Calculated properties

r2SCAN run on CsNaC2 (space group Pbcm, orthorhombic), N substitutional on C (5-fold site), on 1 of 16 sublattice sites (remark: doubtful: the moment doesn't fit the electron count, so bands are partly filled on this k-mesh) finished: total spin moment ms of the cell = 0.778 μB, highest spin moment of any atom = 0.063 μB
r2SCAN+D3(BJ) run on GeS2 (space group P42/nmc), Au substituting for Ge, 1 in 8 finished: total spin moment ms of the cell = 1 μB, highest spin moment of any atom = 0.104 μB